{"compound": "bare W(110) surface", "system": "surface W atom (bonded to 10 W, and to Cl of the adsorbate; level with the adsorbate-free surface's top heavy atom; one of 3 alike) beside the adsorbed product of the step SiH2Cl2 → SiH2Cl* + Cl*, coverage 0.88 per nm²", "method": "RPBE ΔSCF on r2SCAN+rVV10 geometries", "remark": "its lab check passed, but had no case like this; the product may have lower forms", "core-level W 4f7/2 binding energy (from the Fermi level, calibrated to one measured line) [eV]": 31.26, "core-level W 4f7/2 binding-energy shift (relative to the substrate's own line) [eV]": -0.13}